Simulation summary

## Ga2SSe2 (Cm), neutral Se vacancy (3-fold site), 30-atom cell, from the pure elements
hybrid DFT (HSE06) results
remark: doubtful: it includes the strain energy of another functional's geometry
defect formation enthalpy ΔHf: 3.13 eV

## RuV15 (No. 221), neutral interstitial C atom, 32-site supercell, μ_Ru at the Ru-rich limit
PET-MAD-S 1.6 (machine-learned potential) results
defect formation enthalpy ΔHf: -1.20 eV

## Cd6SSe3Te2 (No. 8), neutral missing Te atom (site 2 of 2), 24-atom host supercell, chemical potentials taken from the elemental phases
DFT-PBEsol results
defect formation enthalpy ΔHf: 2.40 eV

## Ru2LaMgGe2 (No. 99), neutral antisite Ge on the Ru sublattice, 24-atom host supercell, chemical potentials taken from the elemental phases
MS1 results
remark: doubtful: it includes the strain energy of another functional's geometry
defect formation enthalpy ΔHf: 2.00 eV